First-principles data

Q: What does r2SCAN meta-GGA give for AlIrLa (#62)?
A: The n(La 5d) per atom summed over filled states is 2.3, the DOS-weighted average of E − E_F over occupied La 5d states is -2.68 eV, the n(La 4f) per atom summed over filled states is 0.2, the DOS-weighted average of E − E_F over occupied La 4f states is -1.94 eV, the n(Ir 5d) per atom summed over filled states is 8.1 and the DOS-weighted average of E − E_F over occupied Ir 5d states is -2.62 eV.

Q: What does r2SCAN meta-GGA give for MoTi2C3 (#62)?
A: The elastic stiffness constant C44 is 197 GPa, the elastic stiffness constant C55 is 237 GPa and the elastic stiffness constant C66 is 195 GPa.